Simulation summary

An O atom (neighbours Ga at 1.86 Å (which has 4 O), Zn at 2.06 Å (5 O), In at 2.22 Å (6 O)) in amorphous InGaZnO₄ generated with a cooling rate of 270 K/ps (pristine, quenched model 7, 1 eV broadening, energies calibrated against the measured ZnO peak) was studied in r²SCAN with a full core hole (remark: not checked against measurements; a learned potential made the glass), where its peak absorption cross section at the oxygen K edge (1st peak out of 3) equals 1.23 Mb, its maximum cross-section σ_max of O K-edge absorption peak 2 of 3 equals 0.84 Mb and its absolute height of the 3rd of 3 oxygen K-edge absorption peaks equals 0.36 Mb.